Crystal  Symmetry  Theory  Result  lab value
BaBe2(PO4)2  P-3, #147  r2SCAN meta-GGA  density 3.48 g/cm³; energy above competing phases -59 meV/atom; cohesive energy 5.94 eV/atom  BaBe2(PO4)2 (minjiangite, P6/mmm): density = 3.49 g/cm³ (single crystal, calculated from X-ray cell)
Ba2Pt  P-3m1, #164  r2SCAN+rVV10  density 5.73 g/cm³; energy above competing phases 17 meV/atom; cohesive energy 4.18 eV/atom; states at Fermi level 0.50 per eV per atom  -